- baddeleyite-type hafnia, F on the O site next to Nb on the Hf site, charge -1, spin 1/2, on the O site with 3 Hf at a mean 2.08 Å, about C1 symmetry, nucleus: Hf with 7 O at 2.01 to 2.29 Å, 4.01 Å from the atom with the most spin: r²SCAN on HSE06 geometries (remark: hardly checked against measurements for such a metal; this charge is never the stable one; the isotropic part lacks core polarization) isotropic ¹⁷⁷Hf hyperfine coupling a 6.10 MHz, axial ¹⁷⁷Hf hyperfine coupling b (A∥ = a + 2b) 0.19 MHz